{"formula": "4H-SiC", "case": "S(C)–Cᵢ center, hexagonal C site, spin moment 1 μB in charge state +1 and 0 μB in charge state 0, metastable in charge state 0", "xc": "DD-r2SCAN", "remark": "such values missed their lab check", "FWHM at 0 K of the luminescence from electron capture by a centre of charge +1 [eV]": 0.31, "0 K emission peak width (FWHM) for capture of a VBM hole by the 0 charge state [eV]": 0.39}
{"formula": "amorphous 1:4:1 indium-gallium-zinc oxide", "case": "O atom (bonded to 1 In and 2 Ga; 3.69 Å from the defect) at an O vacancy holding one H (charge -1; as H on metal; the missing O was bonded to 1 In and 2 Ga; nearest metals Ga at 1.8 Å, Ga at 2.0 Å, In at 2.5 Å, Zn at 3.3 Å and Ga at 3.4 Å)", "xc": "r2SCAN", "remark": "such values missed their lab check; a learned potential made the glass; it may ionize in a larger cell; metals trap two of the electrons, and in HSE06 such forms are almost never as stable as charge +1", "C_Q (e²qQ/h) of ¹⁷O [MHz]": 6.39, "electric field gradient asymmetry parameter": 0.52}
{"formula": "Ca+Hf co-substituted rocksalt Al₀.₆₇Sc₀.₃₃N (cation-site fractions: 4.17% Ca, 4.17% Hf)", "case": "zero stress, one Al₂₈Sc₁₆Hf₂Ca₂N₄₈ special quasirandom structure (SQS)", "xc": "HSE06 on r2SCAN+rVV10 geometries", "remark": "this method missed its lab check", "computed electronic band gap (counting any defect levels) [eV]": 2.14}
{"formula": "adsorbed CH₂NH splitting into adsorbed CH₂ and NH on the η2-CuAl(001) slab (Al/Cu-terminated, axes b < c < a)", "xc": "r2SCAN+rVV10//rev-vdW-DF2", "remark": "the same calculation in rev-vdW-DF2 missed its lab check", "forward activation barrier from the adsorbed reactant [eV]": 1.81, "ETS − E(gas-phase reactant) [eV]": -0.39}